The reaction Si-H + HBr → Si-Br + H2 of one molecule with one Si-H bond in hydrogenated amorphous silicon carbide (a-SiC:H, 42 at.% H, Si40C44H60 cell) (typical-bond average, N = 3) was studied in r2SCAN+rVV10 (remark: barely checked against measurements; the glass is a bond-switching model; probably about 0.2 eV too low, to judge by coupled cluster on molecules; a higher saddle may lie on the way; at some sites it includes a lasting rearrangement of the glass), where its energy of the activated complex relative to the free gas and the bare glass equals 1.66 eV. Within RPBE//rev-vdW-DF2, AlCl on Al-terminated NiAl(100) (remark: the same calculation in rev-vdW-DF2 missed its lab check) is found to have an E_ad (negative = bound) of -2.47 eV and an E_form (ref. Al(s), HCl(g), H2(g)) of -2.14 eV. Within transition-state theory with Eckart tunneling on ωB97M-V//ωB97X-D3(BJ), the gas-phase protolysis TaCl5 + HBr → TaBrCl4 + HCl (remark: this method missed its lab check on rates) is found to have a log10 k_HPL at 100 °C (k in cm³/molecule/s) of -16.3, a log10 k_HPL at 200 °C (k in cm³/molecule/s) of -15.6, a log10 k_HPL at 300 °C (k in cm³/molecule/s) of -15.2 and a log10 k_HPL at 400 °C (k in cm³/molecule/s) of -14.8. An ordered alloy with Y on 1 of 16 Mo sites in Mo (molybdenum) in #229 (uncharged Mo15Y ordered cell, symmetry Pm-3m, pulled along [100] under uniaxial stress) was studied in RPBE, where its true axial stress σ_t under 1% tensile strain equals 3.14 GPa, its true axial stress σ_t under 2.5% tensile strain equals 7.50 GPa, its true axial stress σ_t under 5% tensile strain equals 13.7 GPa, its true axial stress σ_t under 7.5% tensile strain equals 18.5 GPa, its true axial stress σ_t under 10% tensile strain equals 21.5 GPa and its true axial stress σ_t under 12.5% tensile strain equals 21.9 GPa. Within r2SCAN, Ge on Si's site next to a vacancy of C in 4H-SiC in P63mc (on the hexagonal site of Si and the quasi-cubic site of C, net spin 1 μB at charge +1 and 0 μB at charge 0) (remark: such values missed their lab check) is found to have an energy released on relaxing charge state +1 from the equilibrium geometry of charge state 0 to its own of 0.64 eV, a S_HR in charge state +1, from the geometry of charge state 0 of 17, an energy of the effective phonon mode at charge +1, 1D configuration coordinate for the +1/0 transition of 35 meV, an energy released on relaxing charge state 0 from the equilibrium geometry of charge state +1 to its own of 0.60 eV, a S_HR in charge state 0, from the geometry of charge state +1 of 15 and an energy of the effective phonon mode at charge 0, 1D configuration coordinate for the +1/0 transition of 36 meV. Within r2SCAN molecular dynamics, a recoiling Te atom in Sb2Te3 (diantimony tritelluride) (tetradymite, CN = 6 (Sb), 140-atom cell, T = 0 K, r2SCAN+rVV10 cell parameters, knock-on direction ≈3° off [0001] and 48° off the line to a bonded neighbour, straight path missing the Sb atom 2.1 Å ahead by 2.4 Å, E_PKA = 10.9 eV, single trajectory) is found to have a PKA kinetic energy at t = 7.97 fs of 10.67 eV, a PKA kinetic energy at t = 10.77 fs of 10.48 eV, a PKA kinetic energy at t = 16.46 fs of 9.93 eV, a PKA kinetic energy at t = 25.35 fs of 8.61 eV, a PKA kinetic energy at t = 35.04 fs of 6.87 eV and a PKA kinetic energy at t = 54.29 fs of 4.21 eV. Within r2SCAN+rVV10, a surface Zr atom (bonded to 6 O, and to O of the adsorbate; 1.2 Å below the adsorbate-free surface's top heavy atom) beside adsorbed atomic O on hydroxylated monoclinic ZrO2(-111) surface (4.5 bridging OH/nm²) (adsorption density 0.75 nm⁻²) (remark: a bond of the surface opens) is found to have a minimum Zr–O bond length of 2.09 Å, a longest Zr–O bond length of 2.33 Å and a distance from surface Zr to the bonded O atom of the adsorbate of 2.29 Å. Within transition-state theory on RPBE with r2SCAN+rVV10's prefactor, a single adatom of Zr at a step of type A (square microfacet) on Re(0001) (remark: the same calculation in r2SCAN+rVV10 missed its lab check on barriers) is found to have an on-terrace surface-diffusion hopping rate per path at 25 °C of 1.6e+10 s⁻¹ and an on-terrace surface-diffusion hopping rate per path at 100 °C of 4.2e+10 s⁻¹. Ar (one atom) on suspended Stone-Wales-defective graphene (at the transition state for permeation) was studied in r2SCAN+rVV10 (remark: bonds of the sheet break open), where its separation from the middle plane of the host sheet equals 0.16 Å, its radial distance from the surface normal through the defect centre equals 2.13 Å, its net atomic charge of Ar from Bader analysis equals 0.18 e, its distance d(Ar–C) from the guest Ar to the sheet's closest C equals 1.72 Å, its aperture widening (avg. in-plane shift of nearest atoms away from guest) equals 0.55 Å and its max. atomic displacement (sheet) equals 1.82 Å. gaseous IrCp(PH3) (name: (cyclopentadienyl)(phosphine)iridium) was studied in G0W0@ωB97X-D3(BJ)//ωB97X-D3(BJ) (remark: not checked against measurements), where its ionization energy of occupied level 1, counted from the highest, degenerate levels grouped equals 6.5 eV, its ionization energy of occupied level 2, counted from the highest, degenerate levels grouped equals 6.5 eV, its ionization energy of occupied level 3, counted from the highest, degenerate levels grouped equals 7.2 eV, its ionization energy of occupied level 4, counted from the highest, degenerate levels grouped equals 7.4 eV, its ionization energy of occupied level 5, counted from the highest, degenerate levels grouped equals 8.0 eV and its ionization energy of occupied level 6, counted from the highest, degenerate levels grouped equals 8.2 eV. Within optB86b-vdW on r2SCAN geometries, dissolved Li in tetragonal niobium nitride Nb4N3 in #139 (chemical potentials bounded by the elemental phases or spontaneous vacancy formation, competing compounds not considered) (remark: not checked against measurements) is found to have a Q_int (equilibrium, Nb-rich, from the most stable site) of 4.73 eV and a Q_int (equilibrium, N-rich, from the most stable site) of 6.74 eV. The reaction Ta-O + CH3OH → Ta-OCH3 + H-O of one molecule with one Ta-O bond in vitreous Ta2O5 (typical-bond average, N = 3) was studied in r2SCAN+rVV10 (remark: barely checked against measurements; a learned potential made the glass; probably about 0.2 eV too low, to judge by coupled cluster on molecules; the search is unsure in glasses with a metal; at some sites the attacked bond doesn't fully break; a higher saddle may lie on the way; the search may have missed a lower form; at some sites it includes a lasting rearrangement of the glass), where its energy of the activated complex relative to the free gas and the bare glass equals 1.92 eV. An O atom (bonded to 3 In and 1 Zn; 2.61 Å from the defect) at interstitial H (charge -1; as H on metal; nearest metals Zn at 1.7 Å, Zn at 1.8 Å, Zn at 1.9 Å, Ga at 3.5 Å and In at 3.5 Å) in amorphous In-Ga-Zn oxide (In:Ga:Zn = 2:1:3) was studied in LAK on r2SCAN geometries (remark: such values missed their lab check; a learned potential made the glass; usually not the lowest form at this charge; includes a lasting rearrangement of the glass), where its ¹⁷O C_Q equals 1.60 MHz. SiH2I2(ads) → SiH2I(ads) + I(ads) on C54 TiSi2(111) (Si termination, C6H6 precoverage 1.7 nm⁻²) (cell cross-section 1.82 nm^2) was studied in rev-vdW-DF2 (remark: the saddle has no imaginary mode on a rigid slab), where its length of the breaking I-Si bond in the transition state equals 3.53 Å, its net adsorbate charge at the transition state from Bader analysis equals -0.62 e and its zero-point energy correction to the forward activation energy equals 0.00 eV. Within optB88-vdW//rev-vdW-DF2, TaBr adsorbed on silicon-terminated TaSi2(10-12) after deposition of 15.7 at./nm² of silicon (cell cross-section 1.53 nm^2) (remark: the same calculation in rev-vdW-DF2 missed its lab check on clean surfaces; the layer has a lower arrangement that the search missed; the layer is metastable) is found to have an E_form (ref. Ta(s), HBr(g), H2(g)) of -2.47 eV. the gas-phase protolysis B(CH3)3 + HBr → BBr(CH3)2 + CH4 was studied in ωB97M-V//ωB97X-D3(BJ) (remark: this method missed its lab check on activation energies), where its ΔH‡ (298 K, singlet path, vs. separated reactants) equals 69.9 kJ mol⁻¹. The (Be_Ga–Te_As) defect complex in zincblende gallium monoarsenide (charge 0, atom: Ga with 3 As at 2.43 Å and 1 Te at 2.67 Å, 2.7 Å from the defect) was studied in r2SCAN ΔSCF (remark: such values missed their lab check, which had only other elements; one k-point can split like atoms by about 0.3 eV), where its Ga 2p binding energy shift with respect to the pristine bulk equals 0.22 eV, its initial-state contribution to the Ga 2p core-level shift relative to the perfect crystal equals 0.23 eV and its final-state contribution to the Ga 2p core-level shift relative to the perfect crystal equals -0.01 eV. Within r2SCAN on HSE06 geometries, the (In_Ga–V_Ga) defect complex in wurtzite gallium mononitride in #186 (charge 0, spin 3/2, about Cs symmetry, nucleus: Ga with 4 N at 1.93 to 1.94 Å, 3.91 Å from the atom with the most spin, mean of 2 alike) (remark: the isotropic part lacks core polarization; in a test radical the isotropic part was over 25% off the all-electron value) is found to have an isotropic hyperfine parameter a(⁶⁹Ga) of -33.0 MHz and a ⁶⁹Ga anisotropic hyperfine parameter b (A∥ = a + 2b) of 1.18 MHz. Within r2SCAN+rVV10, the etch step *OH + *OH → *O + H2O(g) (H2O forming from OH and a neighbouring OH; once the site has reacted with 2 HF) on hexagonal La2O3, clean (0001) surface (supercell cross-section 1.20 nm²) (remark: other bonds change too; the saddle covers only a later part of the step) is found to have a change in outward dipole moment per cell from the initial surface to the transition state of -0.17 e Å. Within ωB97M-V//ωB97X-D3(BJ), the gas-phase dissociation LaCl2(NEt2) → LaCl2 + NEt2 (remark: not checked against measurements) is found to have a ΔE_diss(0 K) of 3.79 eV. Intact adsorbed ZrCl4 on (3OH + H2O)/AlN(0001) with one adsorbate on each top-layer Al (adsorption density 1.00 nm⁻²) was studied in r2SCAN on r2SCAN+rVV10 geometries (remark: the slab has an unscreened polarization field; the surface is metastable, as it has a lower form; partly dissociated, with a bond stretched by over 18%; a bond of the surface opens), where its vacuum-level shift upon adsorption (vs. the adsorbate-free surface) equals 1.81 eV. Within harmonic transition-state theory on RPBE//rev-vdW-DF2, the elementary step SiH2Cl2(ads) → SiH2Cl(ads) + Cl(ads) on CsCl-structured RuSi(110) terminated by both Ru and Si, at PF3 precoverage of 3.1 nm⁻² (cell cross-section 0.97 nm^2) (remark: the barrier may be too high, as the path starts above the reactants' lowest state) is found to have a log10(k_rev/s⁻¹) at 300 °C, per site at unit coverages of 4.9 and a log10 γ (reaction probability per gas-phase collision with the surface, no blocking by the layer, 300 °C) of -14.5. Within r2SCAN+rVV10, the band of the skeletal bend at C bonded to two C and O (mixed with the Cu-O stretch of O bonded to C and Cu; the 4th highest in wavenumber of 4 such; one mode per cell) at the reacting site after the step Cu(acac)2 → Cu(acac)* + acac* on bare Ru(0001) (1.0 nm² cell) (remark: the product may have lower forms) is found to have a relative contribution of the named vibration to the band of 24 %. An In atom (bonded to 4 O and 1 H; to 4 O without the defect; 2.13 Å from the defect) at interstitial H (charge -1; as H on metal; nearest metals Ga at 1.7 Å, In at 2.1 Å, In at 2.1 Å, In at 2.9 Å and Ga at 3.2 Å) in amorphous In-Ga-Zn oxide (In:Ga:Zn = 3:2:1) was studied in HSE06 on r2SCAN geometries (remark: such values missed their lab check, which had only other elements; a learned potential made the glass; usually not the lowest form at this charge), where its indium-115 quadrupolar coupling C_Q equals 288 MHz.